- cubic NpB12 [Fm-3m, #225]: LDA density of states within about 0.4 eV of the Fermi level 0.562 states/eV per atom, largest spin moment on one atom 0.000 μB
- monoclinic GeSi2N4 [Pm, #6]: r²SCAN density 3.982 g/cm³, mean distance to the nearest neighbour 1.744 Å, lattice constant a 7.727 Å, lattice constant b 2.962 Å, lattice constant c 7.752 Å, β of the conventional cell 119.7 °
- cubic Ti3Sn [Pm-3m, #221], vanadium substituting for tin, 1 in 8: GGA-PBEsol density of states within about 0.4 eV of the Fermi level 1.332 states/eV per atom
- hexagonal Y3CuAl3Si2 [P-62m, #189]: PET-OMAD-S (machine-learned potential) bulk modulus 87 GPa